Simulation summary

formula	space group	system	theory	remark	result
Ge-Si bond oxidation by H₂O₂ + HF in water (SiGe, cluster model Ge(SiH₃)₂(OH)-SiH₃)	-	+3 explicit H2O, [preassociated etchant] = 1 M, stepwise oxidation	ωB97M-V/C-PCM//B3LYP-D4	this method missed its lab check	Gibbs energy of the reactant complex relative to the separated reactants (25 °C) 19.6 kJ/mol; Gibbs energy of the first transition state relative to the separated reactants (Si-F forms, 25 °C) 71.9 kJ/mol; Gibbs energy of the first intermediate relative to the separated reactants (with the bond whole, 25 °C) 48.1 kJ/mol; Gibbs energy of the second transition state relative to the separated reactants (Ge-Si breaks, 25 °C) 66.9 kJ/mol; Gibbs energy of the second intermediate relative to the separated reactants (with the bond broken and nothing in its place, 25 °C) 22.1 kJ/mol; Gibbs energy of the third transition state relative to the separated reactants (Ge-O forms, O-O breaks and 3 H transfers, 25 °C) 71.5 kJ/mol
bare GaN (10-10) substrate	-	F atom (bonded to N of the surface) of reacted SF6 (split into F3S (on N), F (on N) and 2 × F (on Ga)), coverage 1.01 × 10¹⁴ cm⁻²	r²SCAN on r²SCAN+rVV10 geometries	other products may be lower; less sure, as electrons probably drifted into a level that the hole pulls down	Bader charge of F (with the core hole, counting its charge) 0.12 e; adsorbate's gain of Bader electrons with the core hole (which overstates the charge transfer) 0.41
perovskite CaTiO3 with 1 In for Ti and 1 F for O in 8 formula units	-	lowest arrangement found, stress-free, space group P1	DD-PBE0 on r²SCAN+rVV10 geometries	not checked against measurements	theoretical band gap 3.93 eV
MoHCp(CO)3 adsorbed on Mo(110) precovered with 11.4 H per nm²	-	1.75 nm² surface supercell	rev-vdW-DF2	it may split as it lands	longest C-O bond length within the adsorbate 1.36 Å; Mo-H bond length within the adsorbate 2.06 Å
H/Ge(110) surface, H-covered everywhere but the reaction site	-	reaction Cl* + H* → HCl(g) (recombinative desorption) at two top atoms that face each other across a trough (Ge-Cl and Sn-H), surface cell area 1.36 nm²	rev-vdW-DF2//r²SCAN+rVV10	not checked against measurements	reaction energy (to the separated products) 1.61 eV
amorphous multicomponent oxide with In, Ga and Zn cations in a mole ratio of 2:1:2	-	Zn atom (bonded to 4 O at 1.92 to 2.08 Å), quenched sample no. 6, free of defects	r²SCAN with semicore states	such values missed their lab check; a learned potential made the glass	quadrupole coupling C_Q of ⁶⁷Zn -19.4 MHz
In₂O₃ in the amorphous phase	-	In atom (bonded to 6 O; to 5 O without the defect; 3.13 Å from the defect) at two interstitial H from a split H2 (charge 0; as one H on metal and a hydroxyl; the metals nearest to either H are In at 1.9 Å, In at 2.1 Å, In at 2.6 Å, In at 2.6 Å and In at 3.1 Å)	r2SCAN meta-GGA	not checked against measurements; a learned potential made the glass; includes a lasting rearrangement of the glass; with the core hole its sign may differ	initial-state In 1s binding-energy shift (relative to its element's mean in the defect-free film) -0.02 eV; initial-state In 1s binding-energy shift (relative to the same atom without the defect) -0.27 eV
Ti(CH₃)Cl₃ on γ-TiAl(110), Al-terminated, precovered with Ti (19.0 nm⁻²)	-	1.37 nm² surface supercell	rev-vdW-DF2	the surface itself rearranges; the layer rearranges into a lower form than its reference; an adsorbed state may be short-lived; it may split as it lands	work function change on adsorption 0.12 eV; highest harmonic wavenumber of the adsorbate 2857 cm-1
ZrN	Fm-3m	in hydrostatic tension	r2SCAN meta-GGA	past the first instability in r2SCAN	hydrostatic tensile stress (at 8% mean linear strain) 36.8 GPa; hydrostatic tensile stress (at 10% mean linear strain) 40.4 GPa; hydrostatic tensile stress (at 12% mean linear strain) 42.7 GPa; hydrostatic tensile stress (at 14% mean linear strain) 43.9 GPa; hydrostatic tensile stress (at 16% mean linear strain) 44.3 GPa; hydrostatic tensile stress (at 18% mean linear strain) 44.0 GPa
monoclinic hafnium dioxide	P2₁/c, no. 14	complex of a scandium atom occupying a hafnium lattice site and an oxygen vacancy, at the O site with 4 Hf neighbors (average distance 2.20 Å), spin moment 1 μB in the 0 charge state and 0 μB in the -1 charge state, with the 0 charge state in a metastable structure	HISS	such values missed their lab check	emission width at 0 K (electron capture at charge 0) 0.49 eV
CH₃CH₂CHC* → CH₃CHCHC* + H* on Si-terminated HfSi(210) (b < c < a)	-	-	rev-vdW-DF2	this method missed its lab check	activation barrier from the adsorbed reactant 0.49 eV
hafnium zirconate	Pc, no. 7	complex of an aluminum atom occupying a hafnium lattice site and a lanthanum atom occupying a zirconium lattice site, polar orthorhombic phase, Hf and Zr in alternate (001) planes, charge -1, spin 1/2, about C1 symmetry, nucleus: Zr with 7 O at 2.06 to 2.28 Å, 2.14 Å from the atom with the most spin	HSE06 hybrid DFT	this charge is never the stable one; the isotropic part is numerically unsure by about 3 MHz; the isotropic part lacks core polarization	isotropic ⁹¹Zr hyperfine coupling a 14.4 MHz
zinc(II) oxide	P6₃mc, no. 186	B4 structure, tensile axis ∥ [10-11], uniaxial stress state	GGA-PBEsol	not checked against measurements	engineering tensile strain at the peak stress 19.3 %
reaction Rh(EtCp)(cod)* → Rh(cyclo[CCH2CH2CHCHCH2CH2CH])(EtCp)* + H* on Rh(211) precovered with 7.9 NH per nm²	-	1.78 nm² cell, cod: 1,5-cyclooctadiene	harmonic transition-state theory on r²SCAN+rVV10//rev-vdW-DF2	the same calculation in rev-vdW-DF2 missed its lab check on clean surfaces' barriers; any barrier to entering the layer is left out; the slab's lower magnetic state isn't used; may be too fast, as any rise to the separated fragments isn't counted	log10 of the reaction probability per collision from the gas (300 °C, if the layer doesn't block it) 0.0
β-phase Si₃N₄ (0001) surface with areal densities of 6.0 NH₂/nm² and 6.0 NH/nm²	-	band of the Si-N stretch of NH2 bonded to Hf and Si (4 modes per cell) at the reacting site after the step N-H* + Hf(OMe)4 → N-Hf(OMe)3* + MeOH, 1.5 nm² supercell	r²SCAN+rVV10	such values missed their lab check in r2SCAN+rVV10; the product may have lower forms	harmonic wavenumber (intensity-weighted mean) 822 cm-1; harmonic wavenumber with D in place of H 801 cm-1
rutile SnO2	P42/mnm	Ni on Sn's site, net spin 0 μB at charge 0 and 1 μB at charge -1, in a metastable form at charge -1	r2SCAN meta-GGA	-	mass-weighted displacement ΔQ between the charge states (0/-1) 1.42 amu^½ Å; largest displacement of an atom between the charge states (0/-1) 0.10 Å
nickel monosilicide	Pnma, no. 62	interstitial iodine atom, other low-lying configuration, I substitutes for an Si that moves to an Ni site, 5 Ni and 4 Si neighbours, Ni atoms off ideal positions, 0.26 Å from the nearest ideal Si site	PBEsol on rescaled r²SCAN geometries	not checked against measurements; the lowest interstitial has a host atom off its site, which may take a high barrier to reach; the small cell strains the interstitial, raising its energy	relative energy (above r2SCAN's most stable site, which has I next to 5 Ni and 3 Si, one Si atom moved from its own site to a site of Ni, host Ni displaced off the lattice sites; without zero-point energy) 0.14 eV
wurtzite-type AlN with indium substituted on 4.17% and gadolinium on 4.17% of the cation sites	-	stress-free, single Al₄₄In₂Gd₂N₄₈ special quasirandom structure, collective polarization reversal through the hexagonal-BN-like intermediate	HSE06 on r²SCAN+rVV10 geometries	not checked against measurements	switching barrier 246.7 meV per formula unit
bimolecular gas-phase exchange Sc(C₂H₅)Br₂ + Zn(C₂H₅)₂ → Sc(C₂H₅)₂Br + Zn(C₂H₅)Br	-	-	collision-limit rate theory on PW6B95-D3(BJ)//ωB97X-D3(BJ)	not checked against measurements; no saddle was found, and the real rate may be far lower	log10 of an upper bound on the rate constant in cm³ molecule⁻¹ s⁻¹ (100 °C, high-pressure limit) -16.4; log10 of an upper bound on the rate constant in cm³ molecule⁻¹ s⁻¹ (200 °C, high-pressure limit) -15.0; log10 of an upper bound on the rate constant in cm³ molecule⁻¹ s⁻¹ (300 °C, high-pressure limit) -14.0; log10 of an upper bound on the rate constant in cm³ molecule⁻¹ s⁻¹ (400 °C, high-pressure limit) -13.4
hydroxylated (101) face of α-cristobalite SiO₂ with 4.9 OH nm⁻² present as single silanols	-	band of the symmetric Hf-O stretch of O bonded to C and Hf (mixed with the O-C stretch of CH3 bonded to O; one mode per cell) at the reacting site after the step O-Hf(OMe)3* + H2S → O-Hf(OMe)2(SH)* + MeOH (earlier: Hf(OMe)4 monomer binds at O-H and loses OMe as MeOH), 1.6 nm² supercell	r²SCAN+rVV10	the product may have lower forms; less sure, as it couples to atoms that were held	share of the named motion in the band 65 %
gaseous butylamine (BuNH2)	-	C atom (bonded to 2 H and 2 C; C-C 1.52 Å), in the isolated-molecule limit	CCSD(T) with a fixed core hole on r²SCAN+rVV10 geometries	-	core-level C 1s binding-energy shift (relative to C bonded to 4 H in gaseous CH4) -0.28 eV
O at an interstitial site in amorphous Ga-Zn oxide (Ga:Zn = 1:5 at. ratio)	-	at a site where it relaxes in charge state 0 to a peroxide ion, with O–Zn bonds of 1.93 and 2.08 Å on one O and 1.94 and 1.98 Å on the other	HISS	a learned potential made the glass; not checked against measurements, and a related check on crystals missed; a single hole may be bound too weakly; one site in one model; includes a lasting rearrangement of the glass; a lower form of another sort isn't counted	effective correlation energy U -1.75 eV
the aqueous oxidation of the Si-Ge bond of Si(OH)F2-GeH3 (a cluster model of SiGe) by H2O2	-	3 further explicit waters, etchant at 1 mol/L, multistep oxidation	r²SCAN-D4/SMD//B3LYP-D4	this method missed its lab check; in ωB97M-V/SMD it lies below a neighboring minimum, so is no barrier from that side	Gibbs energy of the first transition state relative to the separated reactants (Si-O forms and H transfer, 25 °C) 26.5 kJ/mol
Mo3Si	Pm-3n	Rh on Mo's site	PBEsol on r²SCAN geometries	not checked against measurements	solution energy (against bulk Rh and bulk Mo) 0.72 eV
a shorted capacitor of tetragonal (P4mm) PbTiO3 (001) between Au(001) electrodes	-	16 cation planes thick, ending in TiO2 below and PbO above, fcc Au strained to fit the film, abrupt single-domain model, polarized toward the top interface, planes counted from the interface that the polarization points away from	r²SCAN+rVV10	not checked against measurements; the electrode is strained by up to 5.7%	density of states at the Fermi level in cation plane 7 5.3e-06 per eV per cation; density of states at the Fermi level in cation plane 8 4.3e-06 per eV per cation; density of states at the Fermi level in cation plane 9 2.1e-06 per eV per cation; density of states at the Fermi level in cation plane 10 3.5e-05 per eV per cation; density of states at the Fermi level in cation plane 11 5e-05 per eV per cation; density of states at the Fermi level in cation plane 12 0.00036 per eV per cation
C_Ga defect near the interface of Si₃N₄ with the polar faces of GaN	-	3.7 Å from the Si₃N₄/Ga-face GaN(0001) interface (interface 1), on the GaN side	TASK	one site in one model; shallow levels aren't counted	stable charge with the Fermi level at the VBM of GaN 2 e; stable charge with the Fermi level at the CBM of GaN 0.00 e
Si(100)-(2×1), with one H on each dimer atom	-	band of the bend of CH bonded to two C (mixed with the C-C stretch of CH bonded to two C; the 2nd highest in wavenumber of 7 such; one mode per cell) at the reacting site after the step Si-H* + CoCp2 → Si-C5H5* + CoH(C5H5), 1.2 nm² cell	GGA-PBEsol	not checked against measurements; the product may have lower forms	infrared intensity (per cell, field normal to the surface) 0.0 km/mol
corundum (aluminium oxide)	-	lead atom occupying an aluminum lattice site, charge 0, spin 1/2, about C3 symmetry, nucleus: Al with 6 O at 1.82 to 1.99 Å, 2.95 Å from the atom with the most spin, mean of 3 alike	HSE06 hybrid DFT	the isotropic part lacks core polarization	principal ²⁷Al hyperfine value (smallest in size) -3.66 MHz; principal ²⁷Al hyperfine value (middle in size) -4.51 MHz; principal ²⁷Al hyperfine value (largest in size) -4.89 MHz
magnesia	Fm-3m, no. 225	complex of a gallium atom occupying a magnesium lattice site and a magnesium vacancy, charge +2, spin 3/2, about C2v symmetry, nucleus: Mg with 6 O at 2.00 to 2.23 Å, 2.23 Å from the atom with the most spin, mean of 2 alike	PBEsol on HSE06 geometries	the isotropic part lacks core polarization	isotropic ²⁵Mg hyperfine coupling a 0.96 MHz; axial ²⁵Mg hyperfine coupling b (A∥ = a + 2b) -0.17 MHz
Bi₃SbTe₆	R-3m, no. 166	interstitial tungsten atom, ordered phase of the alloy, optimal growth conditions for incorporation, W chemical potential 0 eV relative to its elemental reference	r²SCAN+rVV10 with HSE06 band edges	a lower state may be missing; the defect may not keep this charge in a larger cell; not checked against measurements	formation energy with Fermi level at valence band top (charge -1) 4.26 eV; formation energy with Fermi level at valence band top (charge -2) 5.16 eV
dissociation of cyclo[CH(CH₃)CH₂CH₂CH₂CH₂]* into cyclo[C(CH₃)CH₂CH₂CH₂CH₂]* and H* on Sc/Si-terminated ScSi(010) (c < a < b setting)	-	-	r²SCAN+rVV10//rev-vdW-DF2	not checked against measurements	reaction energy (each species adsorbed separately) 0.07 eV
4H-carborundum	P6₃mc, no. 186	complex of a silicon-on-carbon antisite and a silicon-on-carbon antisite, 4H polytype, charge +1, spin 1/2, on the hexagonal site of C and the hexagonal site of C, about Cs symmetry, nucleus: Si with 4 Si at 2.17 to 2.22 Å, part of the defect and with the most spin, mean of 2 alike	PBEsol on HSE06 geometries	the isotropic part lacks core polarization	isotropic ²⁹Si hyperfine coupling a -29.2 MHz; axial ²⁹Si hyperfine coupling b (A∥ = a + 2b) -25.1 MHz